## (001) CuCl2, reaction Cu* + Cl* + HNMe2(g) → Cu(NMe2)* + HCl(g) at a top Cu atom (originally bonded to 4 Cl), surface unit cell of 1.67 nm²
r2SCAN+rVV10 results
remark: not checked against measurements; a lower magnetic state may exist
reaction energy of the ligand's uptake: 0.82 eV

## (110) CuCl, reaction Cu* + DME(g) → Cu(DME)* (DME = 1,2-dimethoxyethane) at a top Cu atom (originally bonded to 3 Cl), surface unit cell of 1.60 nm²
r2SCAN+rVV10 results
remark: not checked against measurements; the whole slab distorted, so it may not be the real surface
reaction energy of the ligand's uptake: -0.94 eV

## (-111) HfF4, reaction HfCl* + F* + SiCl4(g) → HfCl2* + SiFCl3(g) at a top Hf atom (originally bonded to 6 F), surface unit cell of 1.78 nm²
r2SCAN+rVV10 results
remark: not checked against measurements
reaction energy of the ligand's uptake: -0.32 eV

## GaN(0001) with Cl:Ga(top) = 3:4, reaction Ga(SCH3)* + Cl* + CH3SH(g) → Ga(SCH3)2* + HCl(g) at a top Ga atom (originally bonded to 3 N and 2 Cl), surface unit cell of 1.05 nm²
RPBE//r2SCAN+rVV10 results
remark: not checked against measurements; a state may be metastable; the polar slab has an unscreened field
reaction energy of the ligand's uptake: 0.42 eV

## CrF3(01-12) at its fivefold site, reaction Cr* + F* + SiCl4(g) → CrCl* + SiFCl3(g) at a top Cr atom (originally bonded to 5 F), surface unit cell of 1.27 nm²
HSE06-D3(BJ)//r2SCAN+rVV10 results
remark: not checked against measurements; a state may be metastable
reaction energy of the ligand's uptake: -0.61 eV

## amorphous SiO2 with 1.4 free OH per nm², reaction Si* + Hhfac(g) → Si(hfac)* + H* (on O) at a top Si atom (originally bonded to 4 O), surface unit cell of 1.45 nm²
RPBE//r2SCAN+rVV10 results
remark: not checked against measurements; a state may be metastable; another Si also takes a fifth neighbour, which the equation doesn't show; one patch of a glass that a learned potential made; the site is in a strained three-membered ring; the surface is metastable, as it has a lower form
reaction energy of the ligand's uptake: 0.03 eV

## fluorine-terminated m-HfO2(-111) with a F surface density of 18.3 nm⁻², reaction Hf(CH3COO)* + F* + CH3COOH(g) → Hf(CH3COO)2* + HF(g) at a top Hf atom (originally bonded to 6 F; already out on the surface, 6.3 Å from its lattice site), on a reconstructed surface, cell area 1.31 nm²
HSE06-D3(BJ)//r2SCAN+rVV10 results
remark: not checked against measurements; the surface has many rebuilt forms, and lower ones may exist; the surface is metastable, as it has a lower form
reaction energy of the ligand's uptake: -0.34 eV

## α-AlF3(01-12) with one added AlF3 unit, reaction Al* + F* + CH3COOH(g) → Al(CH3COO)* + HF(g) at the added Al atom (originally bonded to 5 F), 1.92 nm² cell
ωB97M-V//r2SCAN+rVV10 results
remark: not checked against measurements; a state may be metastable
reaction energy of the ligand's uptake: -0.52 eV

## (110) MgF2, reaction Mg* + F* + Zn(C2H5)2(g) → Mg(C2H5)* + ZnF(C2H5)(g) at a top Mg atom (originally bonded to 5 F), surface unit cell of 1.58 nm²
r2SCAN+rVV10 results
remark: not checked against measurements
reaction energy of the ligand's uptake: 2.31 eV

## fluorinated rutile SnO2(110), with 9.3 F per nm², reaction Sn(tfac)3* + F* + Htfac(g) → Sn(tfac)4* + HF(g) (tfac = trifluoroacetylacetonate) at a top Sn atom (originally bonded to 5 O and 1 F), 1.29 nm² cell
HSE06-D3(BJ)//r2SCAN+rVV10 results
remark: not checked against measurements; a state may be metastable; crowded by its periodic images; sensitive to the slab's thickness; the last uptake includes an O atom's return to its site
reaction energy of the ligand's uptake: 1.20 eV

## β-ZrF4(100) with one added ZrF4 unit, reaction Zr(dmae)* + F* + Hdmae(g) → Zr(dmae)2* + HF(g) (dmae = 2-dimethylaminoethoxide) at the added Zr atom (originally bonded to 6 F), 1.54 nm² cell
HSE06-D3(BJ)//r2SCAN+rVV10 results
remark: not checked against measurements
reaction energy of the ligand's uptake: -0.53 eV

## GaF3(01-12) with a single GaF3 unit added, reaction Ga* + F* + CH3OH(g) → Ga(OCH3)* + HF(g) at the added Ga atom (originally bonded to 6 F), surface unit cell of 2.01 nm²
rev-vdW-DF2//r2SCAN+rVV10 results
remark: not checked against measurements; a state may be metastable
reaction energy of the ligand's uptake: -0.42 eV